Simulation summary

| Compound | System | Theory | Remark | Result |
|---|---|---|---|---|
| amorphous form of InGaZnO4 | O atom (bonded to 1 In and 3 Zn; 2.95 Å from the defect) at an O vacancy holding one H (charge +1; as H on metal; the missing O was bonded to 2 Ga and 1 Zn; nearest metals Ga at 1.8 Å, Zn at 2.0 Å, Ga at 2.8 Å, Zn at 3.2 Å and In at 3.3 Å) | HSE06 on r2SCAN geometries | such values missed their lab check; a learned potential made the glass; the sign means little, as η is near 1 | C_Q(¹⁷O) -2.23 MHz |
| a-InGaZnO (In:Ga:Zn = 4:2:3) | O atom (bonded to 1 In and 2 Ga; 2.60 Å from the defect) at an O vacancy holding one H (charge -1; as H on metal; the missing O was bonded to 1 In, 1 Ga and 2 Zn; nearest metals Zn at 1.6 Å, In at 2.0 Å, In at 2.2 Å, Zn at 2.3 Å and Ga at 3.0 Å) | HSE06 on r2SCAN geometries | such values missed their lab check; a learned potential made the glass; it may ionize in a larger cell; metals trap two of the electrons, and in HSE06 such forms are almost never as stable as charge +1 | C_Q(¹⁷O) 5.35 MHz |
| a-InGaZnO (In:Ga:Zn = 2:2:1) | O atom (bonded to 2 In and 1 Ga; 3.36 Å from the defect) at interstitial H (charge +1; as a hydroxyl; nearest metals Ga at 2.2 Å, Ga at 2.5 Å, Ga at 2.7 Å, In at 2.8 Å and Ga at 3.3 Å) | HSE06 on r2SCAN geometries | such values missed their lab check; a learned potential made the glass | C_Q(¹⁷O) 5.60 MHz |
| amorphous GaZnO_x (Ga/Zn = 1/5) | O atom (bonded to 1 Ga and 3 Zn; to 2 Ga and 2 Zn without the defect; 2.19 Å from the defect) at an O vacancy (charge +2; the missing O was bonded to 1 Ga and 3 Zn; nearest metals Zn at 2.1 Å, Zn at 2.2 Å, Zn at 2.3 Å, Ga at 2.4 Å and Zn at 3.5 Å) | HSE06 on r2SCAN geometries | such values missed their lab check; a learned potential made the glass; includes a lasting rearrangement of the glass | C_Q(¹⁷O) 3.67 MHz |
| a-InGaZnO (In:Ga:Zn = 2:1:1) | O atom (bonded to 2 In and 2 Ga at 1.86 to 2.24 Å), defect-free, quenched sample 1 | r2SCAN with semicore states | such values missed their lab check; a learned potential made the glass | C_Q(¹⁷O) 2.81 MHz |
| amorphous form of In2O3 | O atom (of a hydroxyl; neighbours In at 2.19 Å (which has 5 O), In at 2.25 Å (5 O), In at 2.54 Å (6 O); H at 0.978 Å; 0.98 Å from the defect) at interstitial H (charge +1; as a hydroxyl; nearest metals In at 2.6 Å, In at 2.6 Å, In at 2.6 Å, In at 3.1 Å and In at 3.5 Å) | DFT (r2SCAN) | such values missed their lab check; a learned potential made the glass | C_Q(¹⁷O) -5.36 MHz; asymmetry parameter of the nuclear quadrupole interaction 0.80 |
| amorphous InZnO_x (In/Zn = 1/3) | O atom (bonded to 1 In and 3 Zn; 2.48 Å from the defect) at an O vacancy holding one H (charge -1; as H on metal; the missing O was bonded to 1 In and 3 Zn; nearest metals Zn at 1.9 Å, Zn at 2.0 Å, Zn at 2.1 Å, In at 2.1 Å and Zn at 3.0 Å) | DFT (r2SCAN) | such values missed their lab check; a learned potential made the glass; it may ionize in a larger cell; metals trap two of the electrons, and in HSE06 such forms are almost never as stable as charge +1 | C_Q(¹⁷O) 2.18 MHz; asymmetry parameter of the nuclear quadrupole interaction 0.67 |
| a-InGaZnO (In:Ga:Zn = 3:2:1) | O atom (bonded to 1 In, 1 Ga and 1 Zn; 2.53 Å from the defect) at an O vacancy holding two H (charge +2; as one H on metal and a hydroxyl; the missing O was bonded to 2 In and 1 Zn; nearest metals In at 1.9 Å, Zn at 2.3 Å, In at 2.6 Å, Ga at 2.9 Å and Ga at 3.3 Å) | HSE06 on r2SCAN geometries | such values missed their lab check; a learned potential made the glass | C_Q(¹⁷O) 5.61 MHz |